First-principles data

* bare hexagonal La2O3(0001), C atom (bonded to O and Mo; one of 4 alike) of intact adsorbed Mo(CO)6, coverage 0.83 per nm²: r²SCAN ΔSCF on r²SCAN+rVV10 geometries (remark: not checked against measurements; a bond of the surface opens; a little less sure, as it converged slowly) C 1s XPS chemical shift vs. C bonded to O and Mo in gaseous molybdenum hexacarbonyl -2.29 eV, final-state (screening) part of the C 1s shift (relative to C bonded to O and Mo in gaseous hexacarbonylmolybdenum) -1.30 eV
* hydroxylated monoclinic HfO2(-111) surface (2.3 terminal OH/nm², 2.3 bridging OH/nm²), C atom (in C12H30N4W; bonded to N and 3 C; C-N 1.44 Å, C-C 1.53 to 1.54 Å) of reacted W(NtBu)2(NMe2)2 (turned into C12H31N4OW (with OH from the slab, on Hf and O)), surface coverage 0.57 nm⁻²: PBEsol ΔSCF on r²SCAN+rVV10 geometries (remark: not checked against measurements; other products may be lower) core-level C 1s binding-energy shift (relative to C bonded to N and 3 C in gaseous W(NtBu)2(NMe2)2) 0.29 eV